crystal, space group, functional, remark, result
Ca4ScSbSe4, I4/m, vdW-DF3-opt2, -, total magnetic moment per atom 0.0 μB/atom
Ca2Y2ZnN4, I4/mmm, HSE06, -, computed minimum vertical gap between the valence and conduction bands 1.59 eV
Sr2ZrReO6, I4/m, r2SCAN, -, calculated density 6.87 g/cm3; cohesion energy 6.34 eV/atom
Co2Ge3S3, R-3, r2SCAN, -, formation enthalpy -0.3 eV/atom
GdNbN2, P63/mmc, PBE, -, total magnetic moment per atom 0.0 μB/atom
Sc3BiN, Pm-3m, PBE, -, total magnetic moment per atom 0.0 μB/atom
Li8PtO6, R-3, HSE06, -, computed minimum vertical gap between the valence and conduction bands 4.02 eV
Li5Mn2BiN2, Cmcm, r2SCAN, -, formation enthalpy -0.4 eV/atom
Ca3Sc2Si3O12 garnet, -, r2SCAN, -, computed band-gap energy 4.8 eV
ReTcCl8, Pc, r2SCAN+rVV10, -, mean atomic volume 24 Å3/atom
S3I, C2/m, r2SCAN+D4, -, computed band-gap energy 2.0 eV
Zr2SiO6, C2/c, r2SCAN, -, mean atomic volume 11 Å3/atom
Ni4S3, P-3m1, "the learned potential PET-OMATPES, at its own relaxed structure and not DFT's", -, mean atomic volume of the MLFF-optimized structure 14.62 Å3/atom; MLIP formation energy (MLIP-relaxed structures) -0.303 eV/atom; MLIP energy above competing phases (MLIP-relaxed structures) 125 meV per atom
C6P2O5, P321, r2SCAN+rVV10, -, formation enthalpy -1.1 eV/atom
Sr2MnZrO6, R-3, r2SCAN, -, mean atomic volume 12 Å3/atom
BPH3F5, R3, r2SCAN+D4, -, total magnetic moment per atom 0.0 μB/atom
TiAuIn, P-62m, r2SCAN, the magnetic order is undecided, largest atom-resolved magnetic moment 1.01 μ_B; μ_0M_s 0.25 T; unsigned degree of spin polarisation at EF 77 %; min(E_non-FM) − EFM 3 meV per magnetic atom
Y5Mo2O12, C2/m, r2SCAN, -, computed band-gap energy 0.3 eV
ScOI, Pmmn, G0W0@r2SCAN, -, "minimum direct G0W0 band gap (r2SCAN starting point) 4.56 eV; energy difference between the lowest direct and fundamental quasiparticle gaps (G₀W₀, r²SCAN starting point) 0.17 eV"
Pb3WO6, R3, PBE, -, formation enthalpy -1.6 eV/atom
antiperovskite Mn3InN, -, r2SCAN, -, formation enthalpy -0.3 eV/atom
Mg(ClO4)2·2H2O, C2/m, r2SCAN+D3, -, mean atomic volume 11 Å3/atom
SrZnB4, Cmmm, r2SCAN+rVV10, -, formation enthalpy 0.0 eV/atom
Np2AgAu3Ge4, P-4m2, r2SCAN, -, largest atom-resolved magnetic moment 3.92 μ_B; μ_0M_s 0.00 T; unsigned degree of spin polarisation at EF 0.0 %; min(E_non-FM) − EFM -14 meV per magnetic atom